{"formula": "iridium cluster (n = 5) on a monolayer MoS2 support", "case": "adsorption only, no surface reaction", "xc": "PBEsol", "remark": "the same calculation in r2SCAN+rVV10 missed its lab check; the program warned about an electronic state; the flat form isn't level", "energy of the heaped or upright form less the flat-lying form [eV]": -1.26}
{"formula": "gas-phase reaction ZnCl2 + H2S → ZnCl(SH) + HCl", "xc": "transition-state theory on r2SCAN-D4//PBE0-D3(BJ)", "remark": "not checked against measurements; the saddle lies below the separated products; the barrier from the reactants' complex may be much higher", "log10 of the pseudo-first-order rate coefficient (s⁻¹) at 200 °C under 100 Pa of the co-reactant": 2.3, "log10 of the pseudo-first-order rate coefficient (s⁻¹) at 300 °C under 100 Pa of the co-reactant": 2.6, "log10 of the pseudo-first-order rate coefficient (s⁻¹) at 400 °C under 100 Pa of the co-reactant": 2.8}
{"formula": "low-density amorphous structure of InGaZnO4 at 5.53 grams per cubic centimetre", "case": "O atom (bonded to 2 In, 1 Ga and 1 Zn; to 1 In, 1 Ga and 1 Zn without the defect; 3.45 Å from the defect) at interstitial H (charge -1; as H on metal; nearest metals In at 1.7 Å, Zn at 2.7 Å, In at 2.7 Å, Zn at 3.9 Å and Ga at 3.9 Å)", "xc": "r2SCAN", "remark": "not checked against measurements; a learned potential made the glass; usually not the lowest form at this charge; includes a lasting rearrangement of the glass; without the cell's charged background, about 0.2 eV higher per unit of positive charge; with the core hole its sign may differ", "initial-state O 1s core-level binding energy shift relative to the O average in the defect-free film [eV]": -0.06, "initial-state oxygen 1s core-electron binding energy minus that of the same atom without the defect [eV]": 0.33}
{"formula": "an isolated pair of neutral H and Pt atoms", "case": "lowest electronic state found, classical scattering by the repulsive part of the potential, by centre-of-mass energy", "xc": "scalar-relativistic ωB97M-V", "remark": "not checked against measurements", "diffusion cross section at 100 eV [Å²]": 1.16, "diffusion cross section at 300 eV [Å²]": 0.593, "diffusion cross section at 1000 eV [Å²]": 0.233, "diffusion cross section at 3000 eV [Å²]": 0.0860}
{"formula": "gas-phase dissociation Mg(NH2)(NEt2) → Mg(NH2) + NEt2", "xc": "r2SCAN-D4//ωB97X-D3(BJ)", "remark": "not checked against measurements", "bond dissociation energy (BDE) at 0 K [eV]": 2.77}
{"formula": "gas-phase dissociation AlF3(CO)⁺ (in loosely held pieces) → AlF3⁺ + CO", "xc": "ωB97M-V//ωB97X-D3(BJ)", "remark": "not checked against measurements; unsure, as CCSD(T) disagrees; DFT may falsely share the charge between the ion's pieces", "E_diss at 0 K [eV]": 1.88}
{"formula": "amorphous Si3N4 with 4.3 NH2 and 4.3 NH per nm²", "case": "reaction [C2H2N3]* + HfCl4 → Cl* + [C2H2N3]HfCl3 at a full inhibitor layer of 1,2,4-triazole (bound by triazole + NH2* → C2H2N3* + NH3; 3.4 per nm²), less one molecule per cell,, 1.16 nm² cell, gas at 10 Pa", "xc": "transition-state theory on HSE06-D3(BJ)//r2SCAN+rVV10", "remark": "not checked against measurements; from a constrained structure, not a true saddle; its edge-sharing tetrahedra may be unusually reactive; one patch of a glass that a learned potential made; the slab has a lower form; with estimated vibrations", "Arrhenius activation energy of the reaction from the adsorbed state at 250 °C [eV]": 2.17, "log10 of the forward rate constant from the adsorbed state (s⁻¹) at 250 °C": -7.8, "base-10 logarithm of the reverse rate coefficient in s⁻¹ at 250 °C": 4.8, "log10 of the reaction probability at 250 °C": -4.7}
{"formula": "GaMe3 adsorbed on hydroxylated monoclinic HfO2(-111), with 2.3 terminal OH and 2.3 bridging OH per nm²", "case": "coverage 0.76 per nm², intact", "xc": "r2SCAN+rVV10", "length of the shortest adsorbate-to-surface Ga-O bond [Å]": 2.07, "largest change in gallium-carbon bond length on adsorption [Å]": 0.043, "largest change in carbon-hydrogen bond length on adsorption [Å]": 0.014}
{"formula": "amorphous In-Ga-Zn oxide (In:Ga:Zn = 2:1:2)", "case": "O atom (bonded to 3 In and 1 Ga at 2.09 to 2.27 Å), defect-free, quenched sample 1", "xc": "LAK on r2SCAN geometries", "remark": "such values missed their lab check; a learned potential made the glass", "C_Q(¹⁷O) [MHz]": 3.64}
{"formula": "baddeleyite-type TiO2 with 2 Zr for Ti in 8 formula units", "case": "one quasi-random cell, stress-free", "xc": "HSE06 on r2SCAN+rVV10 geometries", "remark": "not checked against measurements; these methods wrongly put other TiO2 phases below rutile; the baddeleyite-type cell's phonons weren't tested", "energy difference ΔE relative to the rutile structure [meV per formula unit]": 77.8}
{"formula": "diamond-cubic Si Σ17 (530)/[001] symmetric tilt GB", "xc": "HSE06", "remark": "not checked against measurements", "W_sep [J/m^2]": 2.66}
{"formula": "bare W(110)", "case": "reaction Mo(NMe2)4 → C8H23MoN4* + H* (by C-H scission; Mo(NMe2)4 = tetrakis(dimethylamido)molybdenum) at a full inhibitor layer of acetic acid (bound by AcOH → C2H3O2* + ½ H2; 7.4 per nm²), 1.48 nm² cell", "xc": "optB88-vdW//r2SCAN+rVV10", "remark": "not checked against measurements; from a constrained structure, not a true saddle; the inhibitors move aside, over an unknown barrier", "transition-state energy relative to the separated reactants [eV]": 4.27, "ΔE‡ (from the adsorbed state) [eV]": 4.98, "shift of the transition-state energy by the inhibitor, inhibited less uninhibited surface, each at its best site [eV]": 7.91}